Calculated properties

Compound & System & Functional & Remark & Result \\
\hline
bare Ag(111) & ordered monolayer of the thiol C11H24S (R-SH → RS* + ½ H2, R = undecyl), 4.63 molecules per nm², 1 per cell & rev-vdW-DF2 & without the metal adatoms that real thiolates bind & number of gauche bonds in the tails 0 per cell; mean number of bonds to the surface 2 per molecule; mean bond length from the molecule's S to the surface's Ag 2.53 Å \\
unmodified HfO2(001) in the monoclinic phase & ordered monolayer of the alcohol C4H10O (R-OH → RO* + H*, R = butyl, H* on a surface anion), grafting density 2.53 molecules/nm², 2 per simulation cell & rev-vdW-DF2 & - & number of gauche bonds in the tails 0 per cell; mean number of bonds to the surface 2 per molecule; mean bond length from the molecule's O to the surface's Hf 2.15 Å \\
clean tungsten (110) surface & ordered monolayer of the alkyne C6H10 (R-C≡CH → RCC* + ½ H2, R = butyl), grafting density 3.54 molecules/nm², 1 per simulation cell & rev-vdW-DF2 & - & number of gauche bonds in the tails 0 per cell; mean number of bonds to the surface 6 per molecule; mean bond length from the molecule's C to the surface's W 2.22 Å \\
clean cobalt (0001) surface & ordered monolayer of the phosphonic acid C11H25O4P (R-PO(OH)2 → RPO3H* + ½ H2, R = 11-hydroxyundecyl), grafting density 3.81 molecules/nm², 1 per simulation cell & rev-vdW-DF2 & - & number of gauche bonds in the tails 0 per cell; mean number of bonds to the surface 3 per molecule; mean bond length from the molecule's O to the surface's Co 2.13 Å \\
Al2O3(0001) (α phase, clean surface) & ordered monolayer of the sulfonic acid C12H26O3S (R-SO3H → RSO3* + H*, R = dodecyl, H* on a surface anion), grafting density 2.56 molecules/nm², 1 per simulation cell & rev-vdW-DF2 & - & number of gauche bonds in the tails 0 per cell; mean number of bonds to the surface 2 per molecule; mean bond length from the molecule's O to the surface's Al 1.88 Å \\
α-quartz SiO2(0001) with 9.7 geminal silanols per nm² & ordered monolayer of the silanetriol C12H25F3O3Si (O-H* + R-Si(OH)3 → O-Si(OH)2R* + H2O, R = 12,12,12-trifluorododecyl), 3.25 molecules per nm², 2 per cell & rev-vdW-DF2 & the silanes aren't cross-linked & number of gauche bonds in the tails 0 per cell; mean number of bonds to the surface 1 per molecule; mean bond length from the molecule's Si to the surface's O 1.69 Å \\
clean copper (100) surface & ordered monolayer of the phosphonic acid C8H19O3P (R-PO(OH)2 → RPO3H* + ½ H2, R = octyl), grafting density 5.26 molecules/nm², 2 per simulation cell & rev-vdW-DF2 & a proton has passed between the heads, so the equation gives their average form & number of gauche bonds in the tails 0 per cell; mean number of bonds to the surface 2.5 per molecule; mean bond length from the molecule's O to the surface's Cu 2.03 Å \\
unmodified Cu2O (111) surface & ordered monolayer of the phosphonic acid C4H11O3P (R-PO(OH)2 → RPO3H* + H*, R = butyl, H* on a surface anion), grafting density 3.23 molecules/nm², 1 per simulation cell & rev-vdW-DF2 & a non-stoichiometric surface may be more stable; includes a rearrangement of the surface & number of gauche bonds in the tails 0 per cell; mean number of bonds to the surface 1 per molecule; bond length from the molecule's O to the surface's Cu 1.85 Å \\